Calculated properties

[GGA-PBEsol] Ni2PAs (C2/m): formation energy per atom = -0.4 eV/atom
[r²SCAN] Ag2HgSn (F-43m): formation energy per atom = 0.2 eV/atom
[rev-vdW-DF2] Sn2OH2 (No. 12): formation energy per atom = -0.3 eV/atom
[GGA-PBE] Fe4Co2PtNi (No. 12): formation energy per atom = 0.0 eV/atom
[AM05] Ag3Pd3Sn2 (Pmm2): formation energy per atom = -0.2 eV/atom
[LDA] Pt2AgNiSi4 (No. 6) (remark: doubtful: it includes the strain energy of another functional's geometry): formation energy per atom = -0.4 eV/atom
[GGA-PBE] TiSi4C5 (No. 160): formation energy per atom = -0.2 eV/atom
[r2SCAN+rVV10] Sr4As2O (No. 139) (remark: doubtful: it includes the strain energy of another functional's geometry): formation energy per atom = -1.9 eV/atom